Computed values

monoclinic Rb₂MnP₄O₁₂ (space group #14) was studied in r2SCAN+U, where its me* (DOS) equals 0.52 m_0, its 300 K effective density of conduction-band states NC equals 9.3e+18 cm^-3, its splitting between the lowest CB and the next like-spin CB equals 0.79 eV, its effective hole mass for density of states calculations equals 21 m_0, its effective density of states in the valence band at 300 K equals 2.5e+21 cm^-3 and its spacing between the uppermost valence band and the next one of like spin equals 0.00 eV. Within r2SCAN+rVV10, monoclinic NaAgZn₂Cl₆ (space group #15) is found to have a me* (DOS) of 0.39 m_0, a 300 K effective density of conduction-band states NC of 6.1e+18 cm^-3, a ΔE to next CB of 1.39 eV, a hole effective mass of 4.3 m_0, an effective hole mass for density of states calculations of 4.4 m_0 and an effective density of states in the valence band at 300 K of 2.3e+20 cm^-3. Within r2SCAN+rVV10, monoclinic C₁₇H₁₈O₄S (space group #4) is found to have a me* (DOS) of 11 m_0, a 300 K effective density of conduction-band states NC of 8.9e+20 cm^-3, a ΔE to next CB of 0.00 eV, a hole effective mass of 16 m_0, an effective hole mass for density of states calculations of 13 m_0 and an effective density of states in the valence band at 300 K of 1.1e+21 cm^-3. Within r2SCAN+rVV10, orthorhombic RbLiNd₂Se₄ (space group #63) is found to have a me* (DOS) of 0.68 m_0, a 300 K effective density of conduction-band states NC of 1.4e+19 cm^-3, a ΔE to next CB of 0.00 eV, a hole effective mass of 1.2 m_0, an effective hole mass for density of states calculations of 2.1 m_0 and an effective density of states in the valence band at 300 K of 7.8e+19 cm^-3. trigonal NaAsTeO₆ (space group #163) was studied in r²SCAN, where its me* (DOS) equals 0.50 m_0, its 300 K effective density of conduction-band states NC equals 9e+18 cm^-3, its ΔE to next CB equals 0.52 eV, its hole effective mass equals 7.8 m_0, its effective hole mass for density of states calculations equals 11 m_0 and its effective density of states in the valence band at 300 K equals 8.9e+20 cm^-3. LiCa2AcSe4 (space group P2/m) was studied in r2SCAN+rVV10, where its me* (DOS) equals 0.66 m_0, its 300 K effective density of conduction-band states NC equals 1.4e+19 cm^-3, its ΔE to next CB equals 1.82 eV, its hole effective mass equals 1.1 m_0, its effective hole mass for density of states calculations equals 1.3 m_0 and its effective density of states in the valence band at 300 K equals 3.9e+19 cm^-3. triclinic C₁₂H₂₀CoN₁₀O₆ (space group #2) was studied in r2SCAN+rVV10, where its me* (DOS) equals 8.4 m_0, its 300 K effective density of conduction-band states NC equals 6.1e+20 cm^-3, its splitting between the lowest CB and the next like-spin CB equals 0.16 eV, its exchange splitting between the conduction band minima of the two spin channels equals 0.24 eV, its effective hole mass for density of states calculations equals 15 m_0 and its effective density of states in the valence band at 300 K equals 1.5e+21 cm^-3. Within r2SCAN+rVV10, orthorhombic SrPrCuSe₃ (space group #62) is found to have a me* (DOS) of 0.72 m_0, a 300 K effective density of conduction-band states NC of 1.5e+19 cm^-3, a ΔE to next CB of 0.22 eV, a hole effective mass of 1.2 m_0, an effective hole mass for density of states calculations of 1.6 m_0 and an effective density of states in the valence band at 300 K of 5.3e+19 cm^-3. KVO2(SeO4)·3H2O (space group P21) was studied in r²SCAN, where its me* (DOS) equals 6.5 m_0, its 300 K effective density of conduction-band states NC equals 4.2e+20 cm^-3, its ΔE to next CB equals 0.00 eV, its hole effective mass equals 48 m_0, its effective hole mass for density of states calculations equals 23 m_0 and its effective density of states in the valence band at 300 K equals 2.8e+21 cm^-3. Within r²SCAN, Sr3Cu2O4F2 (space group I4/mmm) is found to have a me* (DOS) of 3.1 m_0, a 300 K effective density of conduction-band states NC of 1.4e+20 cm^-3, a splitting between the lowest CB and the next like-spin CB of 0.00 eV, a hole effective mass of 0.50 m_0, an effective hole mass for density of states calculations of 3.2 m_0 and an effective density of states in the valence band at 300 K of 1.5e+20 cm^-3. trigonal Cd₂TeS (space group #156) was studied in r2SCAN+rVV10, where its me* (DOS) equals 0.12 m_0, its 300 K effective density of conduction-band states NC equals 1.1e+18 cm^-3, its ΔE to next CB equals 2.11 eV, its hole effective mass equals 0.75 m_0, its effective hole mass for density of states calculations equals 1.5 m_0 and its effective density of states in the valence band at 300 K equals 4.8e+19 cm^-3. Within r2SCAN+rVV10, orthorhombic RbH₂Cl (space group #59) is found to have a me* (DOS) of 1.4 m_0, a 300 K effective density of conduction-band states NC of 4e+19 cm^-3, a ΔE to next CB of 0.00 eV, a hole effective mass of 4.9 m_0, an effective hole mass for density of states calculations of 8.8 m_0 and an effective density of states in the valence band at 300 K of 6.5e+20 cm^-3. triclinic RbPTeO₅ (space group #2) was studied in r²SCAN, where its me* (DOS) equals 3.1 m_0, its 300 K effective density of conduction-band states NC equals 1.4e+20 cm^-3, its ΔE to next CB equals 0.35 eV, its hole effective mass equals 2.8 m_0, its effective hole mass for density of states calculations equals 4.8 m_0 and its effective density of states in the valence band at 300 K equals 2.6e+20 cm^-3. Cu2ZnO4 (space group P-1) was studied in r²SCAN, where its me* (DOS) equals 2.3 m_0, its 300 K effective density of conduction-band states NC equals 8.8e+19 cm^-3, its ΔE to next CB equals 0.25 eV, its hole effective mass equals 2.2 m_0, its effective hole mass for density of states calculations equals 2.3 m_0 and its effective density of states in the valence band at 300 K equals 8.8e+19 cm^-3. Within r2SCAN+rVV10, rhombohedral Na₂CdSnCl₆ (space group #146) is found to have a me* (DOS) of 1.9 m_0, a 300 K effective density of conduction-band states NC of 6.5e+19 cm^-3, a ΔE to next CB of 1.01 eV, a hole effective mass of 2.3 m_0, an effective hole mass for density of states calculations of 6.2 m_0 and an effective density of states in the valence band at 300 K of 3.8e+20 cm^-3. monoclinic C₁₄H₁₂N₂O₆Zn (space group #15) was studied in r2SCAN+rVV10, where its me* (DOS) equals 12 m_0, its 300 K effective density of conduction-band states NC equals 1e+21 cm^-3, its ΔE to next CB equals 0.00 eV, its effective hole mass for density of states calculations equals 31 m_0, its effective density of states in the valence band at 300 K equals 4.3e+21 cm^-3 and its splitting of the top two valence bands equals 0.00 eV. Within r2SCAN+rVV10, monoclinic RbSbSiS₄ (space group #11) is found to have a me* (DOS) of 0.86 m_0, a 300 K effective density of conduction-band states NC of 2e+19 cm^-3, a ΔE to next CB of 0.43 eV, a hole effective mass of 2.0 m_0, an effective hole mass for density of states calculations of 3.6 m_0 and an effective density of states in the valence band at 300 K of 1.7e+20 cm^-3. Within r²SCAN, trigonal EuSnSbO₆ (space group #149) is found to have a me* (DOS) of 7.6 m_0, a 300 K effective density of conduction-band states NC of 5.3e+20 cm^-3, a splitting between the lowest CB and the next like-spin CB of 3.21 eV, an exchange splitting between the conduction band minima of the two spin channels of 3.11 eV, a hole effective mass of 5.0 m_0 and an effective hole mass for density of states calculations of 5.5 m_0. Within r²SCAN, trigonal SrRu₂O₆ (space group #162) is found to have a me* (DOS) of 5.8 m_0, a 300 K effective density of conduction-band states NC of 3.5e+20 cm^-3, a splitting between the lowest CB and the next like-spin CB of 0.08 eV, a hole effective mass of 1.8 m_0, an effective hole mass for density of states calculations of 5.0 m_0 and an effective density of states in the valence band at 300 K of 2.8e+20 cm^-3. orthorhombic FrAuUTe₃ (space group #63) was studied in r2SCAN+rVV10, where its me* (DOS) equals 3.2 m_0, its 300 K effective density of conduction-band states NC equals 1.4e+20 cm^-3, its splitting between the lowest CB and the next like-spin CB equals 0.14 eV, its hole effective mass equals 4.9 m_0, its effective hole mass for density of states calculations equals 6.9 m_0 and its effective density of states in the valence band at 300 K equals 4.6e+20 cm^-3. monoclinic Na₂LiBO₃ (space group #5) was studied in r²SCAN, where its me* (DOS) equals 0.53 m_0, its 300 K effective density of conduction-band states NC equals 9.7e+18 cm^-3, its ΔE to next CB equals 2.89 eV, its hole effective mass equals 9.7 m_0, its effective hole mass for density of states calculations equals 11 m_0 and its effective density of states in the valence band at 300 K equals 8.6e+20 cm^-3. Within r²SCAN, LiCaLaS3 (space group Pnma) is found to have a me* (DOS) of 1.0 m_0, a 300 K effective density of conduction-band states NC of 2.7e+19 cm^-3, a ΔE to next CB of 0.27 eV, a hole effective mass of 1.1 m_0, an effective hole mass for density of states calculations of 1.2 m_0 and an effective density of states in the valence band at 300 K of 3.3e+19 cm^-3. cubic Cs₂CdSnCl₆ (space group #225) was studied in r2SCAN+rVV10, where its me* (DOS) equals 0.83 m_0, its 300 K effective density of conduction-band states NC equals 1.9e+19 cm^-3, its ΔE to next CB equals 2.30 eV, its hole effective mass equals 0.62 m_0, its effective hole mass for density of states calculations equals 2.3 m_0 and its effective density of states in the valence band at 300 K equals 8.6e+19 cm^-3. Within r2SCAN+rVV10, rhombohedral Cs₂KAu₃As₂ (space group #166) is found to have a me* (DOS) of 0.76 m_0, a 300 K effective density of conduction-band states NC of 1.7e+19 cm^-3, a ΔE to next CB of 0.33 eV, a hole effective mass of 0.97 m_0, an effective hole mass for density of states calculations of 3.5 m_0 and an effective density of states in the valence band at 300 K of 1.7e+20 cm^-3. triclinic C₁₂H₁₈N₈O₆ (space group #2) was studied in r2SCAN+rVV10, where its me* (DOS) equals 9.3 m_0, its 300 K effective density of conduction-band states NC equals 7.2e+20 cm^-3, its ΔE to next CB equals 0.00 eV, its hole effective mass equals 7.8 m_0, its effective hole mass for density of states calculations equals 9.6 m_0 and its effective density of states in the valence band at 300 K equals 7.4e+20 cm^-3. Within r2SCAN+U, triclinic Fe₂P₂O₇ (space group #2) is found to have a me* (DOS) of 15 m_0, a 300 K effective density of conduction-band states NC of 1.4e+21 cm^-3, a splitting between the lowest CB and the next like-spin CB of 0.00 eV, an effective hole mass for density of states calculations of 25 m_0, an effective density of states in the valence band at 300 K of 3.1e+21 cm^-3 and a spacing between the uppermost valence band and the next one of like spin of 0.03 eV. Within r²SCAN, monoclinic Zn₂Ta₂O₇ (space group #12) is found to have a me* (DOS) of 1.5 m_0, a 300 K effective density of conduction-band states NC of 4.5e+19 cm^-3, a ΔE to next CB of 0.90 eV, a hole effective mass of 3.4 m_0, an effective hole mass for density of states calculations of 5.4 m_0 and an effective density of states in the valence band at 300 K of 3.2e+20 cm^-3. Within r²SCAN, simmonsite (Na₂LiAlF₆) is found to have a me* (DOS) of 0.59 m_0, a 300 K effective density of conduction-band states NC of 1.1e+19 cm^-3, a ΔE to next CB of 2.82 eV, a hole effective mass of 15 m_0, an effective hole mass for density of states calculations of 24 m_0 and an effective density of states in the valence band at 300 K of 3e+21 cm^-3. Within r2SCAN+rVV10, monoclinic Cs₃CePu₂Te₆ (space group #12) is found to have a me* (DOS) of 12 m_0, a 300 K effective density of conduction-band states NC of 1e+21 cm^-3, a splitting between the lowest CB and the next like-spin CB of 0.01 eV, an exchange splitting between the conduction band minima of the two spin channels of 0.95 eV, an effective hole mass for density of states calculations of 17 m_0 and an effective density of states in the valence band at 300 K of 1.7e+21 cm^-3. Within r2SCAN+rVV10, triclinic C₁₈H₁₅NO₆ (space group #2) is found to have a me* (DOS) of 6.5 m_0, a 300 K effective density of conduction-band states NC of 4.1e+20 cm^-3, a ΔE to next CB of 0.02 eV, a hole effective mass of 43 m_0, an effective hole mass for density of states calculations of 15 m_0 and an effective density of states in the valence band at 300 K of 1.4e+21 cm^-3. monoclinic Ra₄CaU₃O₁₂ (space group #12) was studied in r2SCAN+U, where its me* (DOS) equals 9.9 m_0, its 300 K effective density of conduction-band states NC equals 7.8e+20 cm^-3, its splitting between the lowest CB and the next like-spin CB equals 0.00 eV, its effective hole mass for density of states calculations equals 16 m_0, its effective density of states in the valence band at 300 K equals 1.5e+21 cm^-3 and its spacing between the uppermost valence band and the next one of like spin equals 0.38 eV. trigonal CsNaHgF₆ (space group #149) was studied in r²SCAN, where its me* (DOS) equals 16 m_0, its 300 K effective density of conduction-band states NC equals 1.6e+21 cm^-3, its splitting between the lowest CB and the next like-spin CB equals 0.00 eV, its effective hole mass for density of states calculations equals 24 m_0, its effective density of states in the valence band at 300 K equals 3e+21 cm^-3 and its spacing between the uppermost valence band and the next one of like spin equals 0.00 eV.